Simulation summary

rock-salt CaO / AM05 / Poisson's ratio (Hill average): 0.211 / longitudinal speed of sound in a polycrystal: 8.058 km/s / transverse speed of sound in a polycrystal: 4.877 km/s / elastic Debye temperature: 670.2 K; vs measured: Poisson's ratio 0.223 (rock salt, 273 K, Hill average of single-crystal constants, ultrasonic pulse), longitudinal speed of sound 7.933 km/s (rock salt, 273 K, Hill average of single-crystal constants, ultrasonic pulse), transverse speed of sound 4.928 km/s (rock salt, 298 K, Hill average of single-crystal constants, pulse ultrasonics), Debye temperature 680 K